Calculated properties

PBEsol on HSE06 geometries gives an interstitial nitrogen atom in c-In2O3 (charge +1, spin 1, about C1 symmetry, nucleus: In with 5 O at 2.08 to 2.20 Å and 1 N at 2.25 Å, 2.25 Å from the atom with the most spin) a quadrupole coupling eQVzz/h of ¹¹⁵In of 155 MHz and a net spin on the atom (in its Voronoi cell) of 0.029 electrons.
ωB97M-V//r²SCAN+rVV10 gives the reaction Mo(CO)6 → Mo(CO)5* + CO on amorphous TiO2 with 4.1 OH per nm² (1.46 nm² cell) (remark: r2SCAN+rVV10 missed its lab check on barriers; one patch of a glass that a learned potential made) an activation barrier (from the adsorbed state) of 1.30 eV and a transition-state energy (relative to the separated reactants) of 0.56 eV.
transition-state theory on optB88-vdW//r²SCAN+rVV10 predicts that the reaction Hf(NMe2)4 → HfC8H24N4(H)* (in which the surface's O-H bond parts, with what it took from the surface in brackets; Hf(NMe2)4 = tetrakis(dimethylamido)hafnium) at a full inhibitor layer of hexamethyldisilazane (bound by SiMe3(NHSiMe3) + H* → SiC3H9* + SiC3H11N; 2.5 per nm²) on amorphous HfO2 with 6.7 OH per nm² (1.19 nm² cell, gas at 10 Pa) (remark: not checked against measurements; one patch of a glass that a learned potential made; with estimated vibrations) has a Arrhenius activation energy of the reaction from the adsorbed state (250 °C) of 0.27 eV, a log10 of the rate constant of the reaction from the adsorbed state in s⁻¹ (250 °C) of 8.2 and a log10 of the forward rate per site in s⁻¹, ignoring the reverse reaction (250 °C) of 0.3.
transition-state theory on optB88-vdW//r²SCAN+rVV10 gives (cyclopentadienyl)tris(dimethylamido)hafnium adsorbed on amorphous Si2N2O substrate exposing 1.7 NH2, 3.4 OH and 3.4 NH sites per square nanometer (in-plane cell area 1.18 nm²) (remark: not checked against measurements; one patch of a glass that a learned potential made; the slab has a lower form) a Arrhenius activation energy of molecular desorption (250 °C) of 1.05 eV, a log10 of the rate constant of molecular desorption in s⁻¹ (150 °C) of 7.0, a log10 of the rate constant of molecular desorption in s⁻¹ (250 °C) of 9.4, a log10 of the rate constant of molecular desorption in s⁻¹ (350 °C) of 11.0 and a log10 of the rate constant of molecular desorption in s⁻¹ (450 °C) of 12.1.
r²SCAN+rVV10 predicts that one H2 molecule in a-SiCN:H with 39 at.% H (modeled as Si36N22C28H54) (transition state at the bottleneck of one cell, ring of 12 Si, 5 C and 7 N atoms, centered 1.75 Å from the nearest atom of the unperturbed glass, shortest contact H–H 1.87 Å) (remark: the glass is a bond-switching model) has a Bader charge of the molecule of -0.01 e, a bond length in the molecule of 0.735 Å, a largest displacement of an atom of the glass of 0.21 Å and a strain energy of the glass of 0.14 eV.
scalar-relativistic Hartree-Fock predicts that an isolated Ga⁰–Pd⁰ atom pair (lowest-energy state found, with respect to the isolated atoms) (remark: not checked against measurements) has an interaction energy (0.7 Å apart) of 645.0 eV, an interaction energy (0.8 Å apart) of 392.5 eV, an interaction energy (0.9 Å apart) of 246.7 eV, an interaction energy (1 Å apart) of 157.3 eV, an interaction energy (1.1 Å apart) of 101.1 eV and an interaction energy (1.2 Å apart) of 63.34 eV.
scalar-relativistic r²SCAN predicts that an isolated Cs⁰–Pb⁰ atom pair (lowest electronic state found, classical scattering, repulsive part of the potential, Pb projectile on a stationary Cs target, lab-frame energy) (remark: not checked against measurements) has a nuclear stopping cross section (at 256 eV) of 797 eV Å², a nuclear stopping cross section (at 768 eV) of 1520 eV Å², a nuclear stopping cross section (at 2559 eV) of 2910 eV Å² and a nuclear stopping cross section (at 7677 eV) of 4850 eV Å².
r²SCAN+rVV10 predicts that a free-standing (001) slab of polar orthorhombic (Pca21) Hf0.5Zr0.5O2 with 6 cation layers (polar along c, alternating Hf/Zr cation planes, 26 Å² surface cell with 4 H2O added per face, faces named after the polarization direction as cut) (remark: not checked against measurements; the film left that phase as it relaxed, and what it became depends on the search) has an excess stress per face along the cell's 5.04 Å edge (positive if tensile) of -6.36 N/m, an excess stress per face perpendicular to the cell's 5.04 Å edge (positive if tensile) of -6.89 N/m and a magnitude of the shear excess stress per face along the cell's 5.04 Å edge of 0.06 N/m.
HSE06 predicts that an oxygen vacancy defect in θ-Al2O3 (charge +1, spin 1/2, on the O site with 3 Al at a mean 1.83 Å, about Cs symmetry, nucleus: Al with 5 O at 1.84 to 1.97 Å, 3.43 Å from the atom with the most spin, mean of 2 alike) (remark: this charge is never the stable one) has a quadrupole coupling eQVzz/h of ²⁷Al of 8.37 MHz, a field-gradient asymmetry η of 0.39, a net spin on the atom (in its Voronoi cell) of 0.121 electrons, a net s spin on the atom (in its PAW sphere) of 0.005 electrons, a net p spin on the atom (in its PAW sphere) of 0.011 electrons and a net d spin on the atom (in its PAW sphere) of 0.006 electrons.
HSE06 ΔSCF on r²SCAN+rVV10 geometries gives a Cl atom (bonded to Ga of the surface) of the adsorbed product of the step HfCl4 → HfCl3* + Cl* on bare GaN (10-10) substrate (adsorbate coverage of 1.01 per nm²) (remark: not checked against measurements; the product may have lower forms) a core-level Cl 2p3/2 binding-energy shift (relative to Cl bonded to Hf in gaseous HfCl4) of -3.15 eV.
transition-state theory on RPBE//r²SCAN+rVV10 gives the reaction H2O(g) → OH* + H* (dissociative adsorption; OH goes to the Si atom and H to the Ge atom) at neighbouring atoms of two dimers in one row (bare Si and bare Ge) on clean Si(001)-2×1 (2.36 nm² cell) (remark: r2SCAN+rVV10 missed its lab check on barriers; the adsorbed state is at another site; the path was followed in a higher electronic state) a log10 of the rate constant of crossing the barrier in s⁻¹ (from the adsorbed state, 400 °C) of 8.9, a log10 of the rate constant of crossing the barrier in s⁻¹ (from the adsorbed state, 600 °C) of 9.7, a log10 of the rate constant of crossing the barrier in s⁻¹ (from the adsorbed state, 800 °C) of 10.1 and a log10 of the rate constant of crossing the barrier in s⁻¹ (from the adsorbed state, 1000 °C) of 10.5.
r²SCAN+rVV10//rev-vdW-DF2 gives the reaction Mo(PhMe)2(g) + 3 NH3(g) → Mo(s) + 11/2 C2H4(g) + 3 HCN(g) (remark: this method missed its lab check, putting depositions too far uphill) an electronic reaction energy of 8.06 eV, a reaction free energy with each gas at 1 bar (200 °C) of 3.63 eV, a reaction free energy with each gas at 1 bar (300 °C) of 2.82 eV and a reaction free energy with each gas at 1 bar (400 °C) of 2.02 eV.
DD-r²SCAN gives Hf on Si's site next to a vacancy of O in α-quartz SiO2 [P3221] (net spin 1 μB at charge +1 and 0 μB at charge 0) (remark: one charge is never the lowest (negative U); such values missed their lab check) a relaxation energy (charge +1, from the geometry of charge 0) of 1.55 eV, a Huang Rhys factor (charge +1, from the geometry of charge 0) of 38, an effective phonon energy (charge +1, along the +1/0 configuration coordinate) of 34 meV, a relaxation energy (charge 0, from the geometry of charge +1) of 1.69 eV, a Huang Rhys factor (charge 0, from the geometry of charge +1) of 34 and an effective phonon energy (charge 0, along the +1/0 configuration coordinate) of 43 meV.
harmonic transition-state theory on rev-vdW-DF2 gives the surface reaction NH3* + Br* → NH2* + HBr* on the Al-terminated Al3Ta(110) surface (remark: this method missed its lab check on barriers; a lower minimum lies just before the saddle) a log10 of the forward rate constant in s⁻¹ (200 °C, per site at unit coverages) of -1.6, a log10 of the forward rate constant in s⁻¹ (300 °C, per site at unit coverages) of 0.7 and a log10 of the forward rate constant in s⁻¹ (400 °C, per site at unit coverages) of 2.4.
RPBE ΔSCF on r²SCAN+rVV10 geometries predicts that a surface Ir atom (bonded to 9 Ir, and to O of the adsorbate; 0.1 Å above the adsorbate-free surface's top heavy atom) beside intact adsorbed SiMe3(OMe) on adsorbate-free Ir (111) facet (adsorbate coverage of 0.98 per nm²) (remark: its lab check passed, but had no case like this) has a core-level Ir 4f7/2 binding energy (from the Fermi level, calibrated to one measured line) of 60.50 eV and a core-level Ir 4f7/2 binding-energy shift (relative to the substrate's own line) of -0.31 eV.
dielectric-dependent range-separated hybrid r²SCAN gives the inner-site Cl_N defect in an isolated MoSi2N4 monolayer a most stable charge with Fermi level in mid gap of 0.00 e, a highest stable charge of 1 e and a lowest stable charge of 0.00 e.